DFT results

| compound | case | functional | remark | integrated IR absorption intensity per cell, polarised along the surface normal [km/mol] |
|---|---|---|---|---|
| amorphous HfO₂ with 6.7 OH/nm² | band of the antisymmetric Hf-O stretch of OH bonded to two Hf (mixed with the bend of OH bonded to two Hf; the higher in wavenumber of 2 such; one mode per cell) at the reacting site before the step O-HfCl3* + H2O → O-HfCl2(OH)* + HCl (earlier: HfCl4 binds at O-H and loses Cl as HCl), supercell cross-section 1.2 nm² | r2SCAN+rVV10 | not checked against measurements; one small patch, and a learned potential made the glass; less sure, as it couples to atoms that were held | 25 |